We ran RPBE//r²SCAN+rVV10 on the etch step (*N)2(*NH)Si(OH) + HF(g) → (*N)2SiF(OH)···*NH2 (HF adding across the Si-N back bond (to *NH), with a neighbouring group of the surface as the proton's relay) on (0001) face of beta-Si3N4 carrying 6.0 OH and 6.0 NH groups per square nanometer (1.50 nm² surface cell) (remark: r2SCAN+rVV10 missed its lab check on barriers; the surface is metastable, as it has a lower form) and found that its barrier height ΔE‡ above the adsorbed pre-reaction complex is 1.33 eV, its energy of the transition state with respect to the infinitely separated reactants is 1.12 eV and its energy barrier for the reverse reaction is 0.14 eV.

We ran PBE0-D3(BJ)//ωB97X-D3(BJ) on the reaction GeCl(OH)3(g) + e⁻ → GeCl(OH)2⁻(g) + OH(g) (remark: not checked against measurements) and found that its thermodynamic threshold energy at 0 K is 1.22 eV.

We ran r²SCAN ΔSCF on r²SCAN+rVV10 geometries on a surface O atom (bonded to Ga and In, and to Zn of the adsorbate; 0.4 Å below the adsorbate-free surface's top heavy atom) beside the adsorbed product of the step O-H* + ZnEt2 → O-ZnEt* + C2H6 on amorphous InGaZnO4 with 6.9 OH per nm² (coverage 0.86 per nm²) (remark: its lab check passed, but had no case like this; one small patch, and a learned potential made the glass; the surface is metastable, as it has a lower form; the product may have lower forms) and found that its oxygen 1s ionisation energy referred to the adsorbate-free surface's vacuum level after calibration against a single measured line is 535.14 eV, its O 1s BE shift from the substrate signal is 0.59 eV, its initial-state contribution to the O 1s core-level shift relative to the substrate peak is 0.25 eV and its ΔBE_final(O 1s) vs. substrate peak is 0.34 eV.

We ran r²SCAN+rVV10 on the ML GaSe/ML Ga2Se3 vdW heterostructure (Ga2Se3 in the polar α-In2Se3 phase) (1×1 overlayer on a 1×1 polar substrate strained to fit, tetrahedral side up, substrate P↑ (toward GaSe)) (remark: not checked against measurements) and found that its VBM with respect to the top-side vacuum level (at 0.28 of the way from Γ to M) is -5.030 eV, its share of the VBM partial charge density in layer 1 from the bottom is 100 %, its share of the VBM partial charge density in layer 2 from the bottom is 0.00 %, its Γ-point CB edge position vs. top vacuum level is -3.707 eV, its layer-resolved CBM weight (layer 1, numbered bottom to top) is 44 % and its layer-resolved CBM weight (layer 2, numbered bottom to top) is 56 %.

We ran DFT-HSE06 on hydrogen interstitial defect in amorphous In-Ga-Zn oxide of metal composition In:Ga:Zn = 1:3:2 (mean over 4 sites with 1 In + 1 Ga + 1 Zn around the hydroxyl's O) (remark: a learned potential made the glass; not checked against measurements) and found that its minimum single-hop proton migration barrier to another O, q = +1 is 0.63 eV.

When the reaction Al(acac)* → Al* + acac* on Al/Co-terminated CoAl(110) (acac: acetylacetonate) is calculated with optB88-vdW//rev-vdW-DF2 (remark: this method puts whole depositions too far uphill), the energy change of the surface reaction, each species adsorbed on its own is 1.06 eV.

We ran DFT-r2SCAN on substitutional Ni on the In site in ordered In0.125Al0.875N (Cm) (ordered phase of the alloy) and found that its Bader charge on Ni for defect charge state q = +2 is 1.20 e, its Bader charge on Ni for defect charge state q = +1 is 1.19 e, its Bader charge on Ni for defect charge state q = 0 is 1.18 e and its Bader charge on Ni for defect charge state q = -1 is 1.01 e.

When the etch reaction LiF(s) + HCOOH(g) → Li(HCOO)(g) + HF(g) of LiF in its bulk form (Fm-3m) is calculated with HSE06-D3(BJ)//r²SCAN+rVV10 (remark: only r2SCAN+rVV10 has a lab check's verdict), the ΔE_overall per atom removed is 2.67 eV.

When an O atom (neighbours In at 2.17 Å (which has 4 O), In at 2.20 Å (6 O), In at 2.21 Å (5 O), In at 2.42 Å (5 O); 2.63 Å from the defect) at an O vacancy (charge 0; the missing O was bonded to 3 In; nearest metals In at 1.8 Å, In at 2.2 Å, In at 2.3 Å, In at 2.8 Å and Ga at 3.8 Å) in amorphous InGaO_x (In/Ga = 3/1) is calculated with LAK with a full core hole on r²SCAN geometries (remark: such values missed their lab check; a learned potential made the glass), the shift in the O K-edge absorption threshold with respect to the same atom without the defect is -0.54 eV and the shift in the center of gravity of the O K-edge absorption relative to the same atom without the defect is -0.26 eV.

When HfCo2Si2 (I4/mmm) is calculated with DFT-PBEsol (remark: not checked against measurements), the electron-phonon interaction constant lambda is 0.218, the transport electron-phonon coupling constant λtr along a is 0.244, the λtr along the c axis is 0.228 and the logarithmic mean phonon energy, ω_log is 21.2 meV.

We ran transition-state theory on optB88-vdW//r²SCAN+rVV10 on HfCl4 adsorbed on a full inhibitor layer of butanethiol (bound by BuSH + OH* → C4H9S* + H2O; 3.1 per nm²), less one molecule per cell, on amorphous Ta2O5 surface bearing 4.7 OH groups per nm² (1.27 nm² supercell) (remark: not checked against measurements; one patch of a glass that a learned potential made; the slab has a lower form; with estimated vibrations) and found that its Arrhenius activation energy for molecular desorption (250 °C) is 1.82 eV, its log10 of the molecular desorption rate constant in s⁻¹ at 150 °C is -4.4, its log10 of the molecular desorption rate constant in s⁻¹ at 250 °C is -0.2 and its log10 of the molecular desorption rate constant in s⁻¹ at 350 °C is 2.6.

When Ge(100) slab with O surface coverage of 18.8 atoms per square nanometre, built from the bare p(2×2) surface with buckled dimers (1.28 nm² surface cell) is calculated with r²SCAN+rVV10 (remark: a rebuilt layer, which a real surface needn't reach), the avg. Bader charge of added O (bonded to 2 Ge, ≥1 of them > 0.6 Å above it) is -1.28 e and the average O-Ge bond length for added O bonded to 2 Ge (at least one of them more than 0.6 Å above the O) is 1.773 angstrom.

We ran rev-vdW-DF2 on the AlCl/Ni(111) adsorption system (remark: this method missed its lab check) and found that its adsorption energy, with more negative values meaning stronger binding is -2.95 eV and its E_form (ref. Al(s), HCl(g), H2(g)) is -2.56 eV.

When the sulfur–technetium neutral-atom pair in isolation (lowest-energy electronic solution found, classical scattering integral over the repulsive part of the pair potential, Tc impact on S at rest, energy as E_lab) is calculated with scalar-relativistic r²SCAN (remark: not checked against measurements), the elastic stopping cross section at 405 eV is 561 eV Å², the elastic stopping cross section at 1216 eV is 1050 eV Å², the elastic stopping cross section at 4054 eV is 1790 eV Å² and the elastic stopping cross section at 12162 eV is 2600 eV Å².

When rutile TiO2 ((111) film strained 50% of the way to the lattice of IrO2, space group C2/m, the ideal rutile cell's axes a ≤ b) is calculated with DFT (LDA) (remark: the same calculation in r2SCAN+rVV10 missed its lab check; its symmetry isn't settled; r2SCAN+rVV10 missed a lab check of how strain shifts anatase's soft mode; undoped rutile TiO2 comes out much too soft), the soft-mode frequency (E ∥ a) is 67 1/cm, the soft-mode frequency along the b axis is 67 1/cm, the ω_soft (E ∥ c) is 67 1/cm, the relative contribution of the soft mode to the lattice dielectric constant along a is 0.18, the ratio of the soft-mode dielectric strength to the ionic permittivity along b is 0.18 and the soft-mode dielectric strength normalised to the sum over all polar phonons (E ∥ c) is 0.59.

We ran PBE0-D3(BJ)//ωB97X-D3(BJ) on the ionizing collision of an electron with a free ZnHF molecule producing ZnH + F⁺ + 2e (remark: not checked against measurements) and found that its thermodynamic threshold energy at 0 K is 22.73 eV.

We ran optB88-vdW//rev-vdW-DF2 on HCOOH* dissociation to HCOO* and H* on the Ru(0001) surface with 1.3 preadsorbed EtCp ligands per nm² (surface cell area 1.59 nm²) (remark: the same calculation in rev-vdW-DF2 missed its lab check on clean surfaces' barriers) and found that its ETS − EIS, with the adsorbed reactant as initial state is 0.16 eV and its reverse activation barrier from the separately adsorbed products is 1.34 eV.

When the gas-phase dissociative ionization e⁻ + Fe(O2CH)2 → Fe(O2CH)⁺ + O2CH + 2 e⁻ is calculated with PBE0-D3(BJ)//ωB97X-D3(BJ) (remark: not checked against measurements), the thermodynamic threshold energy at 0 K is 12.19 eV.

We ran optB88-vdW//rev-vdW-DF2 on the reaction AlF* → Al* + F* on Al/Ir-terminated IrAl(110) (remark: this method puts whole depositions too far uphill) and found that its energy change of the surface reaction, each species adsorbed on its own is 1.53 eV.

When 4H-SiC (P63mc) with As on 6.25% of the Si sites (3.0×10²¹ cm⁻³) (periodic array of neutral dopants, site beside 4 C (quasi-cubic), at the undoped r2SCAN lattice, site symmetry 3m, no spin-orbit coupling) is calculated with DFT-r2SCAN (remark: the same calculation in HSE06 missed its lab check; another form is close in energy, and other methods may prefer it), the cc component of the optical mass tensor for undoped host bands rigidly filled to the same electron density is 1.37 m_e and the optical effective mass perpendicular to the c axis (undoped host, rigid bands, same electron concentration) is 0.388 m_e.

When a surface Ir atom (bonded to 9 Ir, and to Cl of the adsorbate; 1.2 Å below the adsorbate-free surface's top heavy atom; one of 2 alike) beside intact adsorbed ZrCl4 on Ir(111) surface with a 1/4 ML (2×2) oxygen overlayer in fcc hollow sites (coverage 0.98 × 10¹⁴ cm⁻²) is calculated with RPBE ΔSCF on r²SCAN+rVV10 geometries (remark: its lab check passed, but had no case like this), the Ir 4f7/2 BE (vs. EF, one-point calibration to experiment) is 60.47 eV and the Ir 4f7/2 BE shift from the substrate signal is -0.34 eV.

When a free-standing 1.26 nm thick (10-10) film of WC (P-6m2) (10 atomic planes, top and bottom surfaces differ, upper one terminated by C) is calculated with DFT-r2SCAN (remark: magnetic here, unlike the bulk, perhaps spuriously; functionals differ widely on its moments; another spin state competes), the max. site magnetic moment is 0.20 Bohr magnetons, the minimum local magnetic moment (negative if antiparallel to the largest) is -0.04 Bohr magnetons and the net magnetic moment per 10-atom cell (sum of atomic moments) is 0.21 Bohr magnetons.

We ran harmonic transition-state theory on r²SCAN+rVV10//rev-vdW-DF2 on H atom transfer from adsorbed CH2C to the Si-terminated CoSi2(111) surface, leaving CHC* (remark: the same calculation in rev-vdW-DF2 missed its lab check on barriers) and found that its log10 of the forward rate coefficient in s⁻¹ at 200 °C is 3.4, its log10 of the forward rate coefficient in s⁻¹ at 300 °C is 4.8, its log10 of the forward rate coefficient in s⁻¹ at 400 °C is 5.9 and its log₁₀(k_−1/s⁻¹), reverse step, per site with θ = 1 for each reacting adsorbate, T = 300 °C is 3.8.

When substitutional O on one Si site 0.4 Å below the Si-terminated ZrSi2(021) surface (axes c < a < b, O relaxes off the site) is calculated with rev-vdW-DF2, the O height above the topmost atoms of the clean surface is 0.12 angstrom, the off-site displacement of O is 2.24 angstrom, the d_min(O–Si) is 1.73 angstrom, the atoms-in-molecules (AIM) charge of oxygen is -1.45 e and the Δr_max (host atoms) is 0.11 angstrom.

We ran r²SCAN-D4//PBE0-D3(BJ) on the gas-phase reaction GaH3(OH2) → GaH3 + H2O (remark: this method missed its lab check) and found that its bond dissociation enthalpy at 298 K is 53.3 kJ mol⁻¹.

We ran PBEsol + non-self-consistent spin-orbit coupling on rescaled r²SCAN geometries on a free-standing 0.64 nm diameter [111] nanowire of RhSi (P213) (20 atoms per repeat, as Rh10Si10) and found that its computed Eg is 0.09 eV.

We ran transition-state theory on rev-vdW-DF2//r²SCAN+rVV10 on tricarbonyl(cycloheptatriene)molybdenum adsorbed on bare Pt(111) (1.07 nm² cell) (remark: this method missed its lab check on desorption; a lower, reacted state exists; crowded by its periodic images; its electronic state is in doubt; the adsorbed molecule has a nearly broken bond) and found that its Arrhenius activation energy for molecular desorption (250 °C) is 3.55 eV, its log10 of the molecular desorption rate constant in s⁻¹ at 150 °C is -20.8, its log10 of the molecular desorption rate constant in s⁻¹ at 250 °C is -12.7, its log10 of the molecular desorption rate constant in s⁻¹ at 350 °C is -7.2 and its log10 of the molecular desorption rate constant in s⁻¹ at 450 °C is -3.3.

We ran r²SCAN+rVV10//PBE0-D3(BJ) on the gas-phase reaction SiH2(CH3)2 → Si(CH3)2 + H2 (remark: the same calculation in ωB97M-V missed its lab check on main-group barriers) and found that its enthalpy of activation at 298 K for a single step is 260.1 kJ mol⁻¹.

When the aqueous cleavage of the Si-N bond of Si(OH)F2-NHSiH3 (a cluster model of silicon nitride) by HF2⁻ (3 further explicit waters, etchant at 1 mol/L, associative path) is calculated with ωB97M-V/C-PCM//B3LYP-D4 (remark: this method missed its lab check; no saddle was found, so a constrained structure stands in for it; in ωB97M-V/SMD it lies below a neighboring minimum, so is no barrier from that side), the Gibbs free energy of TS3 (Si-N bond cleavage) relative to the separated reactants at 25 °C is -5.0 kJ mol⁻¹.

We ran r²SCAN+rVV10 on one CO2 molecule in amorphous silicon oxycarbide with 9% C and no H (modelled as Si42C10O64) (at one cell's bottleneck, in a ring of 10 Si, 1 C and 9 O atoms, centred 2.43 Å from the nearest atom of the undisturbed glass, closest contact C to O 2.52 Å) (remark: the glass is a bond-switching model; for the intact gas, which may also react with the glass) and found that its distance covered in the barrier-crossing hop is 3.7 angstrom, its largest shift in position of a glass atom from before to after the hop is 0.2 angstrom, its ETS − E(shallower site) for that single hop at coarser settings is 0.12 eV and its single-hop migration barrier from the deeper site (coarser settings) is 0.85 eV.

We ran PBEsol (partly with r²SCAN force constants) + T-matrix and Boltzmann transport on substitutional N on the O site in tetragonal GeO2 (neutral spin-1/2 defects at 1×10²⁰ cm⁻³, direction-averaged) (remark: the same calculation in r2SCAN missed its lab check; leaves out scattering by the defect's spin or reorientation) and found that its lattice contribution to the thermal conductivity at 200 K is 74.6 W/(m·K), its lattice contribution to the thermal conductivity at 400 K is 30.5 W/(m·K) and its lattice contribution to the thermal conductivity at 600 K is 19.2 W/(m·K).

When gaseous dmamp (name: 1-dimethylamino-2-methyl-2-propoxyl radical) is calculated with ωB97X-D3(BJ), the lowest CH3 group spin population (Hirshfeld) is 0.01, the highest Hirshfeld spin density on any one CH3 group is 0.04, the Hirshfeld spin population ρ_spin(N) is 0.06, the unpaired spin population on the CH2 group from Hirshfeld analysis is 0.12, the Hirshfeld spin density on the carbon bearing no hydrogen atoms is 0.06 and the Hirshfeld spin population ρ_spin(O) is 0.68.